ordered HfS0.75Te0.75Se0.5, sheet, both in-plane lattice constants changed by +2%
functional: LAK
valence band maximum below the vacuum level: 5.09 eV

ZrSSe, sheet
functional: GGA-PBE
valence band maximum below the vacuum level: 5.91 eV